Calculated properties

| crystal | space group | case | functional | mean distance to the nearest neighbour [Å] | mean distance from the Se site to its 4 nearest neighbours [Å] |
|---|---|---|---|---|---|
| cubic cadmium indium selenide (CdIn$_{2}$Se$_{4}$) | Fd-3m | lattice fixed to that of CdIn$_{2}$S$_{4}$ | PBE | 2.576 | 2.637 |